Calculated properties

amorphous InZnO_x (In/Zn = 1/2), Zn atom (neighbours O at 1.93, 1.95, 1.96 and 2.05 Å; nearest metal Zn at 3.02 Å; 2.3 Å from the defect) at interstitial H (charge +1; as a hydroxyl; nearest metals Zn at 2.3 Å, In at 2.6 Å, In at 2.8 Å, In at 2.9 Å and Zn at 3.2 Å) by HSE06 on r²SCAN geometries (remark: such values missed their lab check; a learned potential made the glass) → electric quadrupole interaction constant C_Q(⁶⁷Zn) 16.7 MHz, electric field gradient asymmetry parameter 0.50
loss of one I atom from adsorbed SiCl2I2 to the surface, forming SiCl2I* and I*, on Si-terminated WSi2(112) in the tetragonal phase by harmonic transition-state theory on RPBE//rev-vdW-DF2 (remark: an adsorbate has partly split) → log10 kf(200 °C) in s⁻¹ 11.5, log10 kf(300 °C) in s⁻¹ 11.6, log10 kf(400 °C) in s⁻¹ 11.6
polar orthorhombic (Pca21) ZrO2 with Ti on 6.25% of the cation sites, epitaxially strained to the (001) plane of the polar phase at +1% biaxial strain, in its own lowest-energy orientation, single Zr30Ti2O64 SQS by r2SCAN meta-GGA (remark: not checked against measurements) → relative energy (polar Pca2_1 film = 0) -4.3 meV per formula unit
Nb2CP MAX phase, r2SCAN-relaxed structure by PBEsol + Boltzmann transport with a constant relaxation time (remark: the same calculation in r2SCAN missed its lab check on Hall coefficients for a constant mean free path) → ordinary Hall coefficient for B ∥ a and ωcτ ≪ 1 at 295 K (RH < 0 for electrons) -2.89 ×10⁻¹⁰ m³/C, weak-field ordinary Hall constant at 295 K for a c-axis field (positive if hole-like) -1.59 ×10⁻¹⁰ m³/C, orientationally averaged weak-field ordinary Hall coefficient at 295 K -2.46 ×10⁻¹⁰ m³/C
process e⁻ + SeBr(NH2) → SeBr⁻ + NH2 (DEA, gas phase) by CCSD(T)//ωB97X-D3(BJ) (remark: not checked against measurements) → thermochemical threshold Eth(0 K) 0.05 eV
isolated In⁰–Os⁰ atom pair, pair energy minus the sum of the isolated-atom energies, lowest state found by scalar-relativistic ωB97M-V (remark: not checked against measurements) → V(r = 0.4 Å) 8211.0 eV, V(r = 0.45 Å) 5683.0 eV, V(r = 0.5 Å) 4056.6 eV, V(r = 0.6 Å) 2219.1 eV, V(r = 0.7 Å) 1271.5 eV, V(r = 0.8 Å) 745.3 eV
Ir interstitial in a-TaB2, initial guess: largest voids, structure relaxed, mean across sites by PBEsol on r²SCAN geometries (remark: the same calculation in r2SCAN missed its lab check; a learned potential made the glass; other atoms move most in some hops; single hops understate the barrier to diffusion) → smallest single-jump activation barrier 1.87 eV, E_sol(TS) of the lowest-barrier hop, ref. bulk Ir 1.88 eV
InGaZnO4 with an amorphous structure, O atom (bonded to 2 In and 2 Ga; to 2 In and 1 Ga without the defect; 2.93 Å from the defect) at an O vacancy holding one H (charge -1; as H on metal; the missing O was bonded to 1 In, 1 Ga and 1 Zn; nearest metals In at 1.5 Å, Ga at 1.6 Å, Ga at 2.6 Å, Ga at 3.5 Å and Ga at 3.6 Å) by HSE06 on r²SCAN geometries (remark: such values missed their lab check; a learned potential made the glass; the structure isn't a minimum in HSE06; metals trap two of the electrons, and in HSE06 such forms are almost never as stable as charge +1) → ¹⁷O quadrupolar coupling constant C_Q 3.45 MHz
dissociative electron attachment to gas-phase SO2Br yielding SO2⁻ + Br by ωB97M-V//ωB97X-D3(BJ) (remark: not checked against measurements) → thermochemical threshold Eth(0 K) -1.26 eV
surface reaction SiCl2(ads) → SiCl(ads) + Cl(ads) on Co/Si-terminated CoSi(100) initially covered with 10.2 O adatoms per nm², 1.17 nm² surface supercell by harmonic transition-state theory on optB88-vdW//rev-vdW-DF2 (remark: the same calculation in rev-vdW-DF2 missed its lab check on clean surfaces' barriers; the surface itself rearranges; the layer rearranges into a lower form than its reference; an adsorbed state may be short-lived; the layer has a lower arrangement that the search missed; the saddle has no imaginary mode on a rigid slab; may include a further rebuilding of the surface; may be too fast, as any rise to the separated fragments isn't counted) → log10 of the reverse reaction rate per site in s⁻¹ at unit coverages and 300 °C 6.1
an isolated pair of neutral S and Xe atoms, lowest electronic state found, relative to the separate atoms by scalar-relativistic LDA (remark: not checked against measurements) → V(r = 3.25 Å) -0.203 eV
anatase cell of 8 TiO2 units with 3 of its titanium atoms replaced by tin, P2, one SQS, σij = 0 by HSE06 on r²SCAN+rVV10 geometries (remark: not checked against measurements) → calculated bandgap energy 4.0 eV
cyclo[CCHCHCHCHCH]* → cyclo[CCCHCHCHCH]* + H* on Ru(10-15) by r²SCAN+rVV10//rev-vdW-DF2 (remark: the same calculation in rev-vdW-DF2 missed its lab check) → intrinsic activation energy of the surface step, from the adsorbed reactant 0.84 eV
CH2CHC(a) → CHCHC(a) + H(a) on the Al-terminated (110) face of Al3Ti by harmonic transition-state theory on RPBE//rev-vdW-DF2 → log10 kf(200 °C) in s⁻¹ 0.2, log10 kf(300 °C) in s⁻¹ 2.6, log10 kf(400 °C) in s⁻¹ 4.2, log10 of the reverse reaction rate per site in s⁻¹ at unit coverages and 300 °C 5.4
aqueous reaction of water with the SiGe model cluster SiH2(OH)-Ge(GeH3)3 that breaks the Si–Ge bond, microsolvated by 3 additional waters, in pure water, direct adduct-free channel by LC-ωPBE-D3(BJ)/SMD//B3LYP-D4 (remark: this method missed its lab check; the change with temperature is unreliable; ωB97M-V's barriers for Ge and SiGe are far above those from measured etch rates) → log10 k (Eyring, per bond, k in s⁻¹, 80 °C, pure water) -1.4, log10 k (Eyring, per bond, k in s⁻¹, 160 °C, pure water) -0.2
clean RuAl(110) slab, surface Ru atom (bonded to 6 Al and 4 Ru, and to C and Mg of the adsorbate; 0.2 Å above the adsorbate-free surface's top heavy atom; one of 2 alike) beside intact adsorbed MgCp2, θ = 1.00 nm⁻² by r²SCAN ΔSCF on r²SCAN+rVV10 geometries (remark: its lab check passed, but had no case like this; partly dissociated, with a bond stretched by over 18%; its calibration, in a metal, may not carry over; at best metastable, as a reacted form is lower) → binding energy of the Ru 3d5/2 photoemission line (zero at the Fermi level, calibrated using one measured line) 278.81 eV